r2SCAN+SOC predicts that tetragonal TiWN in I41md has a formation energy of -0.82 eV per atom.

PET-OMat-S (machine-learned potential) predicts that Zr5S4 in I4/m has a formation energy of -1.31 eV per atom.

SevenNet-0 (machine-learned potential) predicts that tetragonal La2MnReIn10 in I4/mmm has a formation energy of -0.21 eV per atom.

LDA gives tetragonal Sc2Pd2Sn in P4/mbm (remark: doubtful: it includes the strain energy of another functional's geometry) a formation energy of -0.94 eV per atom.

r2SCAN+rVV10 predicts that orthorhombic MoRu2Ni in Imm2 (remark: doubtful: it includes the strain energy of another functional's geometry) has a formation energy of 0.09 eV per atom.

mBEEF predicts that Bi3SeS3 in P21/m (remark: doubtful: it includes the strain energy of another functional's geometry) has a formation energy of -0.20 eV per atom.

MS2 predicts that tetragonal BeP2 in P41212 (remark: doubtful: it includes the strain energy of another functional's geometry) has a formation energy of -0.42 eV per atom.

MACE-MPA-0+D3(BJ) (machine-learned potential) predicts that orthorhombic LaS2 in Immm has a formation energy of -1.97 eV per atom. As measured, LaS2 (phase not stated) has a formation enthalpy of -656 kJ/mol (298 K).

PBEsol gives rhombohedral Ga4BiSb3S8 in R-3m a formation energy of -0.31 eV per atom.

TM gives a freestanding sheet of triclinic ZrS2IBr in P-1 (1L) (remark: doubtful: it includes the strain energy of another functional's geometry) a formation energy of -1.27 eV per atom.

MACE-MPA-0 (machine-learned potential) gives rhombohedral ordered Ta0.5Nb0.5 in R-3m a formation energy of 0.16 eV per atom.

LDA predicts that monoclinic Hf6C3N2O in C2/m (remark: doubtful: it includes the strain energy of another functional's geometry) has a formation energy of -1.80 eV per atom.

r2SCAN+SOC gives MoW8Ir3Pt3Al9 in P1 (remark: doubtful: it includes the strain energy of another functional's geometry) a formation energy of -0.15 eV per atom.

r2SCAN-L predicts that monoclinic NbSnTeS2Se in Cm (remark: doubtful: it includes the strain energy of another functional's geometry) has a formation energy of -0.59 eV per atom.

revTPSS predicts that rhombohedral Ba2AuO2I in R-3m (remark: doubtful: it includes the strain energy of another functional's geometry) has a formation energy of -1.92 eV per atom.

vdW-DF-cx predicts that orthorhombic Mn2IrO4 in Cmmm has a formation energy of -1.29 eV per atom.